Computed values

At the PBEsol level, Ba2Ca2As2O (I4/mmm) shows a lowest optical phonon at the zone centre (negative if imaginary) of 67.41 cm⁻¹.
According to vdW-DF3-opt1, tetragonal RuLiZn2 (P4/mmm) has a lowest optical phonon at the zone centre (negative if imaginary) of 110.7 cm⁻¹.